DFT results

Ag2InBS4 (I-4) by r²SCAN => net magnetic moment μ 0.00 μ_B/atom
CsRb2Sb2Cl9 (P-3m1) by r2SCAN+rVV10 => net magnetic moment μ 0.00 μ_B/atom
zircon-type ScAsO4 by HSE06 => net magnetic moment μ 0.00 μ_B/atom
Ti4SnN2 (Cmcm) by r²SCAN => net magnetic moment μ 0.00 μ_B/atom
D022 TaAl3 (I4/mmm) by r²SCAN => net magnetic moment μ 0.00 μ_B/atom
Hf2Bi (I4/mmm) by r²SCAN => net magnetic moment μ 0.00 μ_B/atom
NbSb3O8 (P1) by HSE06 => net magnetic moment μ 0.00 μ_B/atom
full-Heusler Ru2VGe by r²SCAN (remark: the magnetic order is undecided) => net magnetic moment μ 0.25 μ_B/atom
KLuZnTe3 (Cmcm) by r2SCAN+rVV10 => net magnetic moment μ 0.00 μ_B/atom
Ca2GeN2 (P42/mbc) by r²SCAN => net magnetic moment μ 0.00 μ_B/atom
SrCa3V12O32 (C2/m) by HSE06 (remark: the magnetic order is undecided) => net magnetic moment μ 0.08 μ_B/atom
Pr6SiP4 (Cmcm) by r2SCAN+rVV10 (remark: 4f moments left out; the magnetic order is undecided) => net magnetic moment μ 0.07 μ_B/atom
LiGeSbTe3 (P1) by r2SCAN+rVV10 => net magnetic moment μ 0.00 μ_B/atom
Ta3GaN (Cmcm) by r²SCAN => net magnetic moment μ 0.00 μ_B/atom
Pt3Bi4S2 (P31m) by r2SCAN+rVV10 => net magnetic moment μ 0.00 μ_B/atom
La3AlC3 (Pmma) by r2SCAN+D4 => net magnetic moment μ 0.00 μ_B/atom